First-principles data

compound; space group; case; method; remark; result
N2 O11 Zr7; #1; -; the study of doping limits (r²SCAN, against HSE06's band edges); -; "n-type doping limit below the conduction-band bottom 1.51 eV; p-type doping limit above the valence-band top 3.07 eV"
Al1 Cu1 Er2; #225; (331) surface plane; r²SCAN+rVV10; -; work function 3.5 eV
Ga2 N4 Sr3; #15; -; DFT-r2SCAN; -; net magnetic moment 0.0 μB per atom
YFe3Al2; Cmmm; (010) surface; DFT-r2SCAN; -; surface energy 1.9 J/m²
Pt3 S4 Sm1; #223; -; DFT-r2SCAN; -; "density 9.63 g/cm³; energy above competing phases 69 meV/atom; states at Fermi level 0.41 per eV per atom"
Au1 Cs2 K2; #123; -; DFT-r2SCAN; -; formation energy -0.1 eV per atom
sulvanite-type Cu3VTe4; -; neutral point defect Va_{Cu}; r²SCAN+rVV10; -; change of the net moment by a vacancy 0.00 μB
Sn1 Ta8; #148; (2-1-13) surface plane; DFT-r2SCAN; -; work function 4.7 eV
LiSb2Te4; R-3m; -; r²SCAN+D4; -; volume 30 Å³ per atom
Ag1 Dy2 O4; #64; -; r²SCAN+rVV10; -; "density 8.80 g/cm³; energy above competing phases 11 meV/atom"
Ca2 Cr1 Nb1 O6; #14; -; DFT-PBEsol; -; bulk modulus 182 GPa
Pd7 Ti3; #12; (001) surface plane; DFT-r2SCAN; -; surface energy 1.9 J/m²
Ba2Hf7O16; R-3; -; DFT-HSE06; -; calculated band gap 5.7 eV
double perovskite La2ZnTiO6; -; -; DFT-r2SCAN; -; "electronic permittivity 5.13; lowest optical vibration at Γ 83 cm⁻¹; highest vibration at Γ, with the longitudinal shift 700 cm⁻¹"
Ca1 Cu1 N1; #131; -; DFT-r2SCAN; -; volume 15 Å³ per atom
Ba2CdGe2O7; P-421m; -; r²SCAN+rVV10, without spin-orbit coupling, averaged at 300 K, over all directions; -; mean hole mass 4.28 mₑ
La16RePd15Sb32; I-42m; -; r²SCAN+rVV10; -; net magnetic moment 0.0 μB per atom
Al2 Ge1 Te1; #122; -; r²SCANh; -; volume 27 Å³ per atom
O24 P6 Pb1 Ti4; #148; -; r²SCAN+rVV10; -; volume 13 Å³ per atom
Co1 Ni3 Si4; #11; point defect He_{i}; DFT-r2SCAN; -; "binding energy of one added He atom -3.96 eV; volume that one added He atom takes up 7.1 Å³; change of the cell's net moment with one He atom added 0.00 μB"
Ba1 O16 Sm2 W4; #15; -; DFT-HSE06; 4f levels left out; calculated band gap 5.5 eV
S3 Sb1 Sc1; #62; -; the study of doping limits (r²SCAN+rVV10, against HSE06's band edges); -; "p-type doping limit above the valence-band top 0.55 eV; n-type doping limit below the conduction-band bottom 0.37 eV"
K2 Se3 Te1; #14; (100) surface plane; r²SCAN+rVV10; -; surface energy 0.2 J/m²
Ce1 N1 P1 Ru1; #129; -; DFT-r2SCAN; -; "elongation of the equilibrium shape 1; flatness of the equilibrium shape 1.61; share of the equilibrium shape on its main form of face 38 %; mean surface energy of the equilibrium shape 1.41 J/m²; formation energy of a 5 nm particle -1.147 eV per atom; sphericity of the equilibrium shape 0.91"